Simulation summary

[PBEsol] Al2Mg2CaSe6 (P1): cell volume per atom = 27.6 Å^3/atom